Calculated properties

## Ca2Ta2O7 in Fd-3m, -4.5% uniaxial strain along [111], other dimensions held
DFT-PBEsol results
strain energy Es: 25.91 meV/atom
σ_uniaxial (tensile > 0): -14.70 GPa

## tetragonal ZnIn2Se4 in P-42m, under biaxial strain of +1% in the (001) plane
DFT-r2SCAN results
strain energy Es: 0.872 meV/atom
⟨σ∥⟩ (tension positive): 0.505 GPa

## pyrite-type GeN2, under biaxial strain of +1% in the (001) plane
r2SCAN+D3(BJ) results
strain energy Es: 3.269 meV/atom
⟨σ∥⟩ (tension positive): 6.037 GPa

## 4H-SiC in P6_3mc, under biaxial strain of -2.4% in the (0001) plane
SCAN+rVV10 results
strain energy Es: 24.72 meV/atom
⟨σ∥⟩ (tension positive): -16.71 GPa